non-crystalline SiO2 with 4.1 surface OH groups per square nanometer, reaction O-H* + MoCl5 → O-MoCl4* + HCl at a full inhibitor layer of pivalic acid (bound by tBuCOOH + OH* → C5H9O2* + H2O; 2.8 per nm²), less one molecule per cell,, 1.45 nm² surface unit cell
functional: r²SCAN+rVV10
remark: one patch of a glass that a learned potential made; the slab has a lower form
transition-state H–Cl distance (reacting atoms): 1.46 angstrom
transition-state Mo–O distance (reacting atoms): 2.00 angstrom
transition-state O–H distance (reacting atoms): 1.32 angstrom
transition-state Mo–Cl distance (reacting atoms): 2.66 angstrom

non-crystalline Al2O3 with 7.2 surface OH groups per square nanometer, reaction O-H* + MoO2Cl2 → O-MoO2Cl* + HCl at a full inhibitor layer of acetic acid (bound by AcOH + OH* → C2H3O2* + H2O; 5.4 per nm²), less one molecule per cell,, 1.11 nm² surface unit cell
functional: r²SCAN+rVV10
remark: one patch of a glass that a learned potential made; the reference layer relaxed to a lower form; the slab has a lower form
transition-state H–Cl distance (reacting atoms): 1.48 angstrom
transition-state Mo–O distance (reacting atoms): 2.05 angstrom
transition-state O–H distance (reacting atoms): 1.35 angstrom
transition-state Mo–Cl distance (reacting atoms): 2.81 angstrom

non-crystalline Ta2O5 with 4.7 surface OH groups per square nanometer, reaction O-H* + MoO2Cl2 → O-MoO2Cl* + HCl at a full inhibitor layer of aniline (bound by aniline + OH* → C6H6N* + H2O; 3.9 per nm²), less one molecule per cell,, 1.27 nm² surface unit cell
functional: r²SCAN+rVV10
remark: one patch of a glass that a learned potential made; the slab has a lower form
transition-state H–Cl distance (reacting atoms): 1.44 angstrom
transition-state Mo–O distance (reacting atoms): 2.01 angstrom
transition-state O–H distance (reacting atoms): 1.35 angstrom
transition-state Mo–Cl distance (reacting atoms): 2.69 angstrom